ordered Hf0.5Zr0.5Si0.5Ge0.5O4 (I-4m2, No. 119)
functional: r2SCAN+D3(BJ)-ATM
mean electron effective mass: 2.18 electron masses

ordered Ga0.5Al1.5NAs (P3m1, No. 156)
functional: DFT-HSE06
remark: doubtful: it includes the strain energy of another functional's geometry
formation energy: -0.41 eV per atom